First-principles data

Task: estimate the hybrid DFT (HSE06) result for a (0001) surface slab of TaNb₂Co₉ (about 12 Å thick (on the ordered crystal's own axes)).
Answer: calculated energy gap 0.00 eV

Q: What does PET-OMat-S (machine-learned potential) give for Sb substituting for Zn in Ba2ZnBi2 (C2/c) (1 in 6)?
A: The substitutional energy is 1.18 eV.

Q: What does DFT-PBEsol give for CuO (I4/m)?
A: The mean density of states in a window of roughly ±0.4 eV centred on EF is 0.547 states/eV per atom.

Q: What does DFT-PBEsol give for Cr3Si-type Ta₃Pt?
A: The density ρ is 18.05 g/cm3, the mean nearest-neighbor separation is 2.645 angstrom, the unit-cell parameter a is 5.139 angstrom and the average distance from Ta to its 14 nearest neighbors is 2.986 angstrom.

Q: What does DFT (r2SCAN) give for a neutral W vacancy (site 2 of 3) in Ti3W3Al2C4 (P3m1) (48-atom cell, from the pure elements)?
A: The E_form is 0.28 eV.

Q: What does GW (G0W0@r2SCAN) give for an Ir-for-Ge substitution in Bi₂Ge₃O₉ (P6₃/m) (1 in 6)?
A: The calculated max. energy gap near EF is 2.494 eV and the calculated energy gap between occupied and unoccupied states is 2.494 eV.

Q: What does HISS give for the (11-20) surface of Hf3O (P6322) (5.5 Å film)?
A: The E_vac − EF is 3.12 eV.

Q: What does BEEF-vdW give for Ti₂NiAu (P4mm)?
A: The calculated energy gap is 0.00 eV.

Q: What does DFT-PBEsol give for a neutral Sc vacancy (site 1 of 2) in Y2Sc3GaN6 (C2/m) (36-atom cell) (remark: doubtful: it relaxed to a cell whose proportions differ from the given one's by over 8%)?
A: The net spin magnetic moment per cell is 0.427 Bohr magnetons and the maximum site-projected spin moment is 0.057 Bohr magnetons.

Task: estimate the r2SCAN+D3(BJ)-ATM result for P substituting for O (site 5 of 8) in BaHf2O5 (C2/m) (1 in 30).
Answer: net spin magnetic moment per cell 1 Bohr magnetons and maximum site-projected spin moment 0.501 Bohr magnetons

Q: What does hybrid DFT (HSE06) give for a Ge-for-Al substitution in Ti₅Al₂C₃ MAX phase (1 in 8)?
A: The substitutional energy is -0.53 eV.

Q: What does DFT-PBEsol give for MnRhCoGe (F4̄3m)?
A: The C44 is 110.3 GPa, the maximum site-projected spin moment is 3.338 Bohr magnetons and the Poisson's ratio (Voigt–Reuss–Hill average) is 0.338.

Q: What does DFT (r2SCAN) give for the (100) surface of Y4AsTe3 (I4/mmm) (6.0 Å film)?
A: The mean nearest-neighbor separation is 2.960 angstrom, the film thickness measured between the outermost atomic centers is 3.901 angstrom and the minimum nearest-neighbour distance is 2.784 angstrom.

Task: estimate the DFT (r2SCAN) result for the (100) surface of SrZn2AlSi (I4mm) (8.5 Å film).
Answer: mean nearest-neighbor separation 2.656 angstrom, film thickness measured between the outermost atomic centers 6.723 angstrom and minimum nearest-neighbour distance 2.446 angstrom

Experiment gives Ni (Fm-3m) a mean surface energy of 1.86 J/m² (in ultra high vacuum or helium).
Q: What does DFT-PBEsol give for the hcp Ni(101̄1) surface (5.6 Å film)?
A: The surface energy σ is 2.41 J/m².

Q: What does MS-B86bl give for Sb substituting for Ge in BeHgGeSe4 (I-4) (1 in 5) (remark: doubtful: it includes the strain energy of another functional's geometry)?
A: The substitutional energy is 1.15 eV.

Task: estimate the DFT (r2SCAN) result for a Cr-for-Mo substitution in rocksaline MgMoN₂ (25% Cr).
Answer: calculated energy gap between occupied and unoccupied states 0.000 eV

Task: estimate the HISS result for the (11-20) surface of Sc4GaGeC2 (P-6m2) (4.9 Å film) (remark: doubtful).
Answer: E_vac − EF 3.26 eV

Task: estimate the DFT-PBEsol result for Zr3Rh2NiGa3 (P-62m).
Answer: heat of formation -0.81 eV per atom

Task: estimate the DFT (r2SCAN) result for the (010) surface of CaIrO4 (P21/c) (5.1 Å film).
Answer: mean nearest-neighbor separation 1.896 angstrom, film thickness measured between the outermost atomic centers 4.399 angstrom and minimum nearest-neighbour distance 1.796 angstrom

Q: What does vdW-DF-cx give for an Y-for-Zr substitution (site 1 of 4) in Zr₅Te₆ (P3̄m1) (1 in 15)?
A: The mean density of states in a window of roughly ±0.4 eV centred on EF is 0.656 states/eV per atom.

Q: What does PET-OMat-S (machine-learned potential) give for the Hf₂ZrSiC₄(112̄0) surface (P3m1) (7.0 Å film)?
A: The surface energy σ is 1.52 J/m².

Task: estimate the hybrid DFT (HSE06) result for the Ca₃Pd₂Au(1 1 0) surface (P4/mmm) (9.9 Å film).
Answer: E_vac − EF 2.94 eV

Task: estimate the AM05 result for O substituting for N (site 2 of 4) in ZrTi2N3 (P-3m1) (1 in 24).
Answer: mean density of states in a window of roughly ±0.4 eV centred on EF 0.385 states/eV per atom